Calculated properties

| Crystal | Case | Theory | Remark | Adsorption energy before reaction, E(adsorbed) − E(separated) [eV] | Overall reaction energy, from separated reactants to separated products [eV] | Reaction energy to the adsorbed product state, referenced to the separated reactants, before desorption [eV] | Product desorption energy [eV] |
|---|---|---|---|---|---|---|---|
| α-cristobalite SiO2(101) terminated by 4.9 non-geminal single silanol groups per nm² | reaction Mg-O-H* + HfCl4 → Mg-O-HfCl3* + HCl (next cycle's ligand exchange; following O-H* + MgCp2 → O-Mg(C5H5)* + CpH and then O-Mg(C5H5)* + H2O → O-Mg(OH)* + CpH; the grafted Mg is bonded to two O and one OH of the surface), surface supercell of 1.63 nm² | HSE06-D3(BJ)//r2SCAN+rVV10 | not checked against measurements; other bonds change too; the reference surface relaxed to a lower form | -2.30 | -0.18 | -0.68 | 0.50 |